Compound & System & Theory & Remark & ΔE$_{vac}$ vs. the unmodified surface (referenced to the potential deep in the slab) [eV] \\
\hline
fluorinated anatase TiO2(101), with 5.2 terminal F and 5.2 bridging F per nm², after adsorbing 5.2 HF per nm² & 1.16 nm² cell & r²SCAN+rVV10 & a rebuilt layer, which a real surface needn't reach & -0.43 \\
GaN(0001), with OH on three in four of the top Ga atoms and H2O on the rest, after adsorbing 3.8 HCl per nm² & 1.05 nm² cell & r²SCAN+rVV10 & a rebuilt layer, which a real surface needn't reach; the polar slab has an unscreened field; the starting surface has a lower form & 0.32 \\
a-HfO$_2$ (6.7 OH/nm²) with 6.7 HCl/nm² adsorbed & in-plane supercell area: 1.20 nm2 & r²SCAN+rVV10 & a rebuilt layer, which a real surface needn't reach; one patch of a glass that a learned potential made & 1.74 \\
pristine monoclinic WO$_3$(001) slab after adding 1.8 HCl per nm² as adsorbate & in-plane supercell area: 1.08 nm2 & RPBE//r²SCAN+rVV10 & - & 0.05 \\
a rearranged form of amorphous InGaZnO4 with OH, after adsorbing 6.9 HCl per nm² & 1.16 nm² cell & rev-vdW-DF2//r²SCAN+rVV10 & a rebuilt layer, which a real surface needn't reach; one patch of a glass that a learned potential made & 1.61 \\
initially clean SrO-ended tetragonal SrTiO$_3$(001) slab in which 5.0 O nm⁻² have each been replaced by 2 F & in-plane supercell area: 1.21 nm2 & RPBE//r²SCAN+rVV10 & a rebuilt layer, which a real surface needn't reach & 1.98 \\
4H-SiC(000-1), with one H on each top C atom, after replacing 12.2 H per nm² by I & 0.98 nm² cell & RPBE//r²SCAN+rVV10 & a rebuilt layer, which a real surface needn't reach; on the hexagonally stacked one of this polytype's two terraces; r2SCAN+rVV10 missed its lab check on level shifts & 1.83 \\
initially unpassivated, dimerized silicon (100) in the buckled p(2×2) structure, after adsorbing 10.2 nitrogen atoms per nm² & in-plane supercell area: 1.18 nm2 & RPBE//r²SCAN+rVV10 & a rebuilt layer, which a real surface needn't reach; r2SCAN+rVV10 missed its lab check on level shifts & 0.11 \\